Simulation summary

rev-vdW-DF2 run on HI adsorbate on D0₂₃-type ZrAl3(110), Al termination (remark: this method missed its lab check on binding energies; some starts fell apart, so it may be short-lived) finished: Gibbs adsorption energy within the harmonic approximation at 200 °C and 10 Pa = 0.64 eV, Gibbs adsorption energy within the harmonic approximation at 300 °C and 10 Pa = 0.86 eV, Gibbs adsorption energy within the harmonic approximation at 400 °C and 10 Pa = 1.07 eV